Simulation summary

1. held-flat layered hexagonal Al0.83Sc0.17N with 12.5% O substituting on the anion sublattice and 4.17% charge-compensating vacancies on the cation sublattice, no applied stress, one SQS realization with cell contents Al38Sc8N42O6: LDA (remark: not checked against measurements) ΔE vs. wurtzite (B4) 82.0 meV per formula unit
2. rock salt AlN with Ca on 33.3% of the cation sites and Ta on 16.7% of the cation sites, stress-free, one quasi-random Al24Ca16Ta8N48 cell: r2SCAN+rVV10 (remark: this method missed its lab check) ΔE vs. wurtzite (B4) 53.8 meV per formula unit
3. layered hexagonal (held flat) ZnO with Li on 8.33% of the cation sites and Ga on 8.33% of the cation sites, stress-free, one quasi-random Zn40Li4Ga4O48 cell: LDA (remark: not checked against measurements) ΔE vs. wurtzite (B4) 82.6 meV per formula unit
4. In-doped layered hexagonal AlN (41.7% of cation sites, layers held flat), no applied stress, one SQS realization with cell contents Al28In20N48: r2SCAN+rVV10 (remark: not checked against measurements) ΔE vs. wurtzite (B4) 347.3 meV per formula unit
5. silicon-doped, cation-deficient GaN, hexagonal BN-like polymorph with planarity enforced, 6.25% dopant and 2.08% compensating vacancies on cation sites, no applied stress, one SQS realization with cell contents Ga44Si3N48: r2SCAN (remark: not checked against measurements) ΔE vs. wurtzite (B4) 464.9 meV per formula unit
6. Gd-doped rocksalt AlN with 25% of the cation sites substituted, no applied stress, one SQS realization with cell contents Al36Gd12N48: PBEsol (remark: the same calculation in r2SCAN+rVV10 missed its lab check) ΔE vs. wurtzite (B4) 314.6 meV per formula unit
7. zinc blende GaN with Er on 4.17% of the cation sites, stress-free, one quasi-random Ga46Er2N48 cell: r2SCAN (remark: not checked against measurements) ΔE vs. wurtzite (B4) 19.9 meV per formula unit
8. AlN:Zn,Ta (8.33 and 4.17 cat%, respectively), layered hexagonal structure with the layers fixed flat, no applied stress, one SQS realization with cell contents Al42Zn4Ta2N48: PBEsol (remark: not checked against measurements) ΔE vs. wurtzite (B4) 177.4 meV per formula unit